According to PET-OMat-S (machine-learned potential), HfMoO$_{4}$ (space group I4$_{1}$/amd) has a shear modulus (VRH average) of 135.7 GPa, an E$_{VRH}$ of 346.3 GPa, a C$_{11}$ of 547.7 GPa, a C$_{12}$ of 111.9 GPa, a C$_{13}$ of 114.5 GPa and a C$_{33}$ of 544.2 GPa.

At the BEEF-vdW level, CuAlTe2 (space group I-42d) shows a shear modulus (VRH average) of 23.04 GPa, an E$_{VRH}$ of 59.39 GPa, a C$_{11}$ of 66.66 GPa, a C$_{12}$ of 36.12 GPa, a C$_{13}$ of 37.38 GPa and a C$_{33}$ of 66.57 GPa.

According to SevenNet-0 (machine-learned potential), Sc$_{2}$Pd$_{9}$Te (space group P4/mmm) has a shear modulus (VRH average) of 19.74 GPa, an E$_{VRH}$ of 56.43 GPa, a C$_{11}$ of 168.6 GPa, a C$_{12}$ of 117.6 GPa, a C$_{13}$ of 113.3 GPa and a C$_{33}$ of 170.7 GPa.

At the PBEsol level, Sc2Ni2BiSb (space group R3m) shows a shear modulus (VRH average) of 66.18 GPa, an E$_{VRH}$ of 164.8 GPa, a C$_{11}$ of 194.9 GPa and a C$_{12}$ of 62.80 GPa.

According to PET-MAD-S 1.6 (machine-learned potential), Sc$_{5}$Ti$_{3}$As$_{8}$ (space group Cm) has a shear modulus (VRH average) of 59.93 GPa, an E$_{VRH}$ of 147.5 GPa, a largest normal-mode wavenumber at the simulation cell's Brillouin-zone center of 285.8 cm-1, an enthalpy of mixing ΔH$_{mix}$ from the P63/mmc end members ScAs and TiAs of 38.97 meV/atom, a Poisson's ratio (Hill) of 0.231 and a polycrystalline longitudinal sound velocity of 5.770 km/s.

At the PET-OMAD-S (machine-learned potential) level, Ta2MoGa2 (space group P4/mbm) shows a shear modulus (VRH average) of 102.2 GPa, an E$_{VRH}$ of 261.2 GPa, a C$_{11}$ of 292.9 GPa, a C$_{12}$ of 179.3 GPa, a C$_{13}$ of 132.6 GPa and a C$_{33}$ of 291.2 GPa.

According to PBEsol, SrMg$_{2}$F$_{6}$ (space group P$\bar{3}$1m) has a shear modulus (VRH average) of 32.72 GPa, an E$_{VRH}$ of 85.27 GPa, a C$_{11}$ of 122.8 GPa, a C$_{12}$ of 55.63 GPa, a C$_{13}$ of 53.02 GPa and a C$_{33}$ of 89.47 GPa.

According to MACE-MPA-0 (machine-learned potential), MnPd$_{4}$Cu$_{4}$ (space group I4/mmm) has a shear modulus (VRH average) of 57.93 GPa, an E$_{VRH}$ of 153.4 GPa, a C$_{11}$ of 249.9 GPa, a C$_{12}$ of 69.08 GPa, a C$_{13}$ of 121.4 GPa and a C$_{33}$ of 184.4 GPa.

According to EAM (force field), AgCu$_{3}$Al$_{2}$ (space group P3m1) has a shear modulus (VRH average) of 30.26 GPa, an E$_{VRH}$ of 83.11 GPa, a C$_{11}$ of 163.6 GPa, a C$_{12}$ of 88.16 GPa, a C$_{13}$ of 79.14 GPa and a C$_{33}$ of 161.9 GPa.

According to rVV10, V$_{2}$MnBr$_{6}$ (space group C2/m) (remark: not the ground state) has a shear modulus (VRH average) of 12.85 GPa, an E$_{VRH}$ of 33.07 GPa, a highest spin moment of any atom of 4.536 μ_B and a Poisson's ratio (Hill) of 0.286.

According to MACE-MPA-0 (machine-learned potential), CaS$_{2}$ (space group Immm) has a shear modulus (VRH average) of 16.51 GPa, an E$_{VRH}$ of 44.22 GPa, a Poisson's ratio (Hill) of 0.339, a polycrystalline longitudinal sound velocity of 5.282 km/s, an aggregate shear-wave velocity V$_{S}$ of 2.606 km/s and a θ$_{D}$ from elastic constants of 303.2 K.

At the r2SCAN level, Ba$_{2}$Pd$_{2}$Se$_{3}$S (space group Pm) shows a shear modulus (VRH average) of 17.33 GPa, an E$_{VRH}$ of 45.43 GPa, an enthalpy of mixing ΔH$_{mix}$ from the Cmcm end members BaPdS$_{2}$ and BaPdSe$_{2}$ of 5.151 meV/atom, a Poisson's ratio (Hill) of 0.311, a polycrystalline longitudinal sound velocity of 3.355 km/s and an aggregate shear-wave velocity V$_{S}$ of 1.758 km/s.